Computed values

formula; symmetry; system; functional; hole mass (harmonic mean over directions) [m_e]
InAl2PAs2; I-4m2, #119; under 0.5 GPa; PW91; 0.192
LiGaS2; R3m, #160; -; PBEsol; 0.740